Simulation summary

compound & system & theory & remark & result \\
\hline
bare monoclinic HfO2(-111) & C atom (in C3H9OSi; bonded to 3 H and Si; C-Si 1.86 Å; one of 2 alike) of reacted SiMe3(OH) (split into C3H9OSi (on Hf) and H (on O)), coverage 0.76 per nm² & r²SCAN+rVV10 & other products may be lower & bond length C-H 1.09 Å; height above the adsorbate-free surface's top heavy atom 2.8 Å \\
Ru(0001)-(2×2) with 0.25 ML of O in hcp sites & C atom (bonded to H and 2 C; one of 5 alike) of intact adsorbed (benzene)(1,3-cyclohexadiene)ruthenium, coverage 0.99 per nm² & r²SCAN+rVV10 & partly dissociated, with a bond stretched by over 18%; at best metastable, as a reacted form is lower & bond length C-H 1.08 Å; shortest bond length C-C 1.39 Å; longest bond length C-C 1.40 Å; height above the adsorbate-free surface's top heavy atom 2.5 Å \\
bare Si$_{0.5}$Ge$_{0.5}$(100) slab with surface dimers buckled in a p(2 × 2) pattern & C atom (in C8H13Pt; bonded to H and 2 C; C-C 1.37 to 1.42 Å) of reacted Pt(MeCp)Me3 (split into C8H13Pt (on Ge and Si) and CH3 (on Si)), coverage 0.82 per nm² & r²SCAN+rVV10 & one random arrangement of the alloy; other products may be lower & bond length C-H 1.08 Å; height above the adsorbate-free surface's top heavy atom 3.2 Å \\
GaN(10-10) with one NH$_{2}$ adsorbed at each top-layer Ga site and one H at each top-layer N site & C atom (in CH5GaN; bonded to 3 H and Ga) of the adsorbed product of the step N-GaMe2* + NH3 → N-GaMe(NH2)* + CH4 (earlier: GaMe3 binds at N-H and loses Me as CH4), coverage 1.01 per nm² & r²SCAN+rVV10 & the product may have lower forms & bond length C-H 1.09 Å; bond length C-Ga 1.98 Å; height above the adsorbate-free surface's top heavy atom 1.4 Å \\
a-Ta$_{2}$O$_{5}$ functionalized with OH at 4.7 groups/nm² & C atom (in C5H16NSi, which has no bond to the surface; bonded to 3 H and Si; one of 3 alike) of reacted SiMe3(NMe2) (turned into C5H16NSi (with H from the slab, with no bond to the surface)), coverage 0.79 per nm² & r²SCAN+rVV10 & one small patch, and a learned potential made the glass; the surface is metastable, as it has a lower form; other products may be lower & bond length C-H 1.09 Å; bond length C-Si 1.85 Å; height above the adsorbate-free surface's top heavy atom 1.3 Å \\